First-principles data

At the HISS+SOC level, AgPtZn<sub>2</sub> [P4/mmm, no. 123] (remark: doubtful) shows a mean carrier speed at the Fermi energy of 12.93 10⁵ m/s. According to SOGGA, PtPdSr<sub>2</sub>Sb<sub>2</sub> [Pc, no. 7] (on the lattice of Sr2PdPtAs2) has a density of states N(E) averaged over approximately E<sub>F</sub> ± 0.4 eV of 0.395 states/eV per atom.